Simulation summary

crystal, space group, system, theory, remark, result
gas-phase dissociative ionization e⁻ + Ni(CO)3(thf) → Ni(CO)3⁺ + THF + 2 e⁻, -, thf: tetrahydrofuran, PBE0-D3(BJ)//ωB97X-D3(BJ), not checked against measurements; the double hybrid and the other functionals disagree, thermochemical threshold energy at 0 K 8.23 eV
amorphous InGaZnO4 of low density (5.24 g/cm³), -, "In atom (bonded to 6 O; 3.61 Å from the defect) at interstitial H (charge -1; as a hydroxyl; nearest metals Ga at 2.3 Å, Zn at 2.6 Å, Ga at 2.7 Å, Ga at 3.0 Å and In at 3.6 Å)", LAK on r²SCAN geometries, "such values missed their lab check, which had only other elements; a learned potential made the glass; metals trap two of the electrons, and in HSE06 such forms are almost never as stable as charge +1", quadrupole coupling C_Q of ¹¹⁵In -187 MHz
"AlI3 on unpassivated, bare Cu(111)", -, "adsorbed as the whole molecule, 1.14 per square nanometre", rev-vdW-DF2, "the same calculation in r2SCAN+rVV10 missed its lab check; partly dissociated, with a bond stretched by over 18%; counts from the monomer, though the vapour can be largely dimers", adsorption energy (negative if bound) -2.36 eV
hydroxylated monoclinic HfO2 (-111) facet with 2.3 terminal OH and 2.3 μ-OH groups per nm², -, "C atom (in C5H6HfO; bonded to H, 2 C and Hf; one of 5 alike) of the adsorbed product of the step (O)2Hf(C5H5)(NMe2)* + H2O → (O)2Hf(C5H5)(OH)* + HNMe2 (earlier: HfCp(NMe2)3 binds at O-H and loses NMe2 as HNMe2, then the grafted group loses NMe2 as HNMe2 to another O-H), adsorption density 0.76 nm⁻²", PBEsol ΔSCF on r²SCAN+rVV10 geometries, "its lab check passed, but had no case like this; the product may have lower forms", "core-level C 1s binding energy (from the vacuum level of the adsorbate-free surface, calibrated to one measured line) 289.77 eV"
w-AlN:In with In at 41.7% of cation sites, -, "zero stress, single Al28In20N48 SQS, homogeneous polarization switching via the nonpolar h-BN-like phase", r²SCAN+rVV10, -, mean travel of the anions relative to the cations 1.276 Å; effective charge of an anion over its travel -2.97 e
an isolated pair of neutral O and Au atoms, -, "lowest electronic state found, relative to the separate atoms", scalar-relativistic PBE0, not checked against measurements, interaction energy (1.1 Å apart) 35.09 eV; interaction energy (1.2 Å apart) 19.40 eV; interaction energy (1.3 Å apart) 9.834 eV; interaction energy (1.4 Å apart) 4.154 eV; interaction energy (1.5 Å apart) 0.905 eV; interaction energy (1.6 Å apart) -0.854 eV
gas-phase reaction LaCl3(C2H4) → LaCl3 + C2H4, -, -, PBE0-D3(BJ), not checked against measurements, bond dissociation enthalpy at 298 K 60.3 kJ/mol; reaction entropy at 298 K and 1 bar 112 J/(mol K)
a free-standing (010) film of 4 cation layers cut from monoclinic (P21/c) Hf0.5Zr0.5O2, -, "Hf and Zr in alternate planes, bare", r²SCAN+rVV10, "not checked against measurements; the film left that phase as it relaxed, and what it became depends on the search", "spacing between cation layers 1 and 2 (counted from the surface, mean of both faces) 2.401 Å; spacing between cation layers 2 and 3 (counted from the surface, mean of both faces) 2.734 Å"
the reaction SiICH3* → CH3* + SiI* on Si-terminated TiSi(210) (axes b < c < a), -, -, harmonic transition-state theory on optB88-vdW//rev-vdW-DF2, the same calculation in rev-vdW-DF2 missed its lab check on barriers, "log10 of the forward rate constant in s⁻¹ (200 °C) 0.8; log10 of the forward rate constant in s⁻¹ (300 °C) 3.0; log10 of the forward rate constant in s⁻¹ (400 °C) 4.5; log10 of the backward rate constant in s⁻¹ (300 °C, per site at unit coverages) 9.3"
an isolated pair of neutral Cr and I atoms, -, "lowest electronic state found, classical scattering by the repulsive part of the potential, by centre-of-mass energy", scalar-relativistic r²SCAN, not checked against measurements, momentum-transfer cross section (at 100 eV) 4.70 Å²; momentum-transfer cross section (at 300 eV) 2.89 Å²; momentum-transfer cross section (at 1000 eV) 1.49 Å²; momentum-transfer cross section (at 3000 eV) 0.778 Å²
gas-phase reaction AlF2I → AlFI + F, -, -, r²SCAN-D4//PBE0-D3(BJ), not checked against measurements, reaction enthalpy at 298 K 620.7 kJ/mol
the reaction TiCpCl3(g) + 3/2 [AlI3]2(g) + 9/2 H2(g) → TiAl(s) + AlCp(g) + AlCl3(g) + 9 HI(g), -, -, ωB97M(2) with measured sublimation enthalpies and rev-vdW-DF2's formation energy of the solid, the same calculation in ωB97M-V missed its lab check, reaction enthalpy at 298 K 11.35 eV
gaseous InMe(OEt), -, name: ethoxo(methyl)indium, ωB97M-V//ωB97X-D3(BJ), -, change in the cation's energy on relaxing from the neutral's geometry -1.10 eV; change in the anion's energy on relaxing from the neutral's geometry -0.36 eV
the gas-phase dissociative electron attachment e⁻ + Zr(NH2)2(NMe2) → Zr(NH2)2 + NMe2⁻, -, -, PBE0-D3(BJ)//ωB97X-D3(BJ), not checked against measurements; a ground state's spin is unsure, thermochemical threshold energy at 0 K 3.55 eV
CHCHCHCHCO* + O* → CCHCHCHCO* + OH* on Co(0001), -, -, RPBE//rev-vdW-DF2, not checked against measurements, reaction energy (each species adsorbed separately) 0.16 eV
gas-phase ligand exchange Pt(MeCp)(CH3)3 + AlH(CH3)2 → PtH(MeCp)(CH3)2 + Al(CH3)3, -, -, ωB97M-V//ωB97X-D3(BJ), -, Eckart tunneling factor at the highest transition state (100 °C) 1; Eckart tunneling factor at the highest transition state (200 °C) 1; Eckart tunneling factor at the highest transition state (300 °C) 1; Eckart tunneling factor at the highest transition state (400 °C) 1
the gas-phase reaction Al(CH3)ClF → AlCl + CH3F, -, -, optB88-vdW//PBE0-D3(BJ), not checked against measurements, reaction enthalpy at 298 K 325.0 kJ/mol
O vacancy with added NH near the a-Al2O3/a-InGaZnO4 interface, -, at a depth of 5.1 Å in amorphous Al2O3 from interface 1, HISS, one site in one model; a nearby site is lower; a lower state of another sort isn't counted; a lower structure may be missing; not checked against measurements, "passivation reaction energy (negative if exothermic) exchanging atoms with N2 molecules and H2 molecules (Fermi level at mid-gap of amorphous InGaZnO4) 0.92 eV; passivation reaction energy (negative if exothermic) from NH3, releasing H2 (Fermi level at mid-gap of amorphous InGaZnO4) 2.15 eV"
gas-phase reaction Ru(CO)4(N2) → Ru(CO)3(N2) + CO, -, -, a collision-limit estimate on r²SCAN-D4//PBE0-D3(BJ), not checked against measurements, log10 of an upper bound on the high-pressure rate constant in s⁻¹ (200 °C) 4.2; log10 of an upper bound on the high-pressure rate constant in s⁻¹ (300 °C) 6.7; log10 of an upper bound on the high-pressure rate constant in s⁻¹ (400 °C) 8.4
an O vacancy with added H and F near the interface of amorphous SiO2 on amorphous InGaZnO4 (model 2), -, 0.4 Å into the amorphous SiO2 from interface 1, TASK, one site in one model; includes a wider rearrangement of the stack; its depth differs with its charge; the same calculation in HSE06 missed its lab check, transition level above valence band of amorphous InGaZnO4 (+2/0) 2.04 eV
reaction chain-C6* → CCCC* + C2* on Si-terminated PtSi(011) (axes b < a < c), -, chain-C6: a chain of bare carbon atoms, harmonic transition-state theory on rev-vdW-DF2, this method missed its lab check on barriers, "log10 of the forward rate constant in s⁻¹ (200 °C) -8.0; log10 of the forward rate constant in s⁻¹ (300 °C) -4.4; log10 of the forward rate constant in s⁻¹ (400 °C) -1.9; log10 of the backward rate constant in s⁻¹ (300 °C, per site at unit coverages) 3.4"
cyclo[CCH2CH2CHCHCH2CH2CH] adsorbed on Ir(111) precovered with 5.0 O per nm², -, slab area 1.61 × 10⁻¹⁴ cm² per cell, rev-vdW-DF2, this method missed its lab check on clean surfaces; the clean surface's cell may differ in width, change in adsorption energy from the clean surface (positive if weaker) 0.23 eV
gaseous GaMe(tBu), -, name: (tert-butyl)(methyl)gallium, ωB97X-D3(BJ), -, zero-point energy 4.250 eV
Al substituting for Ni at the coincidence interface of NiAl(110) with Si-terminated 3C-SiC(111), -, "one antisite atom per 1.16 nm², matched at 10:14 surface cells, rotated by 10.9°, SiC strained by 1.4% and -0.6%", DFT-r2SCAN, "this method missed its lab check; an idealized interface, with no sites tried inside the SiC; a lower, rearranged form isn't counted; a lower, rearranged form on a fracture surface isn't counted; includes a transfer of charge that parted faces wouldn't have", Rice-Wang change in the work of separation per antisite atom (negative if embrittling) (antisite atom on the SiC fracture surface) -0.31 eV; change in the work of separation per area (antisite atom on the SiC fracture surface) -0.04 J/m²
amorphous oxide of In and Ga in the atomic ratio 1:1, -, "Ga atom (neighbours O at 1.80, 1.86 and 1.89 Å; H at 1.62 Å; nearest metal Ga at 2.83 Å; 1.62 Å from the defect) at an O vacancy holding one H (charge -1; as H on metal; the missing O was bonded to 1 In and 2 Ga; nearest metals Ga at 1.9 Å, Ga at 2.0 Å, In at 2.2 Å, In at 3.1 Å and Ga at 3.2 Å)", DFT-r2SCAN, "not checked against measurements; a learned potential made the glass; it may ionize in a larger cell; metals trap two of the electrons, and in HSE06 such forms are almost never as stable as charge +1; without the cell's charged background, about 0.2 eV higher per unit of positive charge; with the core hole its sign may differ", initial-state Ga 1s binding-energy shift (relative to its element's mean in the defect-free film) 0.16 eV; initial-state Ga 1s binding-energy shift (relative to the same atom without the defect) 0.13 eV
O vacancy with added NH near the a-HfO2/a-In2O3 interface, -, at a depth of 5.4 Å in amorphous HfO2 from interface 1, HISS, one site in one model; a metastable level in HSE06; the passivant doesn't stay bonded at the defect; includes a wider rearrangement of the stack; the same calculation in HSE06 missed its lab check, transition level above valence band of amorphous In2O3 (+4/+3) 1.83 eV
otherwise hydrogen-terminated Si(001) 2x1 surface, -, "reaction Ge2H6(g) → GeH3* + GeH3* (dissociative adsorption) at neighbouring atoms of two dimers in one row (bare Ge and bare Ge), slab model with a 2.36 nm² lateral cell", r²SCAN+rVV10, this method missed its lab check on barriers, activation barrier (from the adsorbed state) 0.52 eV; transition-state energy (relative to the separated reactants) 0.05 eV; reverse barrier 2.46 eV; overall barrier (largest rise from any state to a later one) 0.52 eV
the reaction Mo(NH2)Br2* + H* → Mo(NH2)Br* + HBr* on Mo/N-terminated β-Mo2N(001), -, -, harmonic transition-state theory on optB88-vdW//rev-vdW-DF2, "the same calculation in rev-vdW-DF2 missed its lab check on barriers; the program warned about an electronic state; close to its periodic image, so may depend on the cell's size; no saddle, and the path may rise further", "log10 of the backward rate constant in s⁻¹ (300 °C, per site at unit coverages) 7.3"
bare RuAl(110), -, "surface Ru atom (bonded to 6 Al and 4 Ru, and to W and Cl of the adsorbate; 0.2 Å above the adsorbate-free surface's top heavy atom; one of 2 alike) beside reacted WCl6 (split into Cl4W (on Al and Ru) and 2 × Cl (on Al and Ru)), coverage 1.00 per nm²", PBEsol ΔSCF on r²SCAN+rVV10 geometries, "its lab check passed, but had no case like this; other products may be lower", core-level Ru 3d5/2 binding-energy shift (relative to the substrate's own line) 0.77 eV
the gas-phase reaction MoOBr3 → MoBr3 + O, -, -, optB88-vdW//PBE0-D3(BJ), not checked against measurements, reaction enthalpy at 298 K 662.9 kJ/mol
gas-phase reaction NbCl5(NH3) → NbCl5 + NH3, -, -, ωB97M(2)//PBE0-D3(BJ), not checked against measurements, bond dissociation enthalpy at 298 K 108.9 kJ/mol
Ga3 Rh1, No. 63, "r²SCAN meta-GGA geometry, axes labelled b, c, a from longest to shortest", DFT-r2SCAN, -, mean Fermi velocity 6.46 ×10⁵ m/s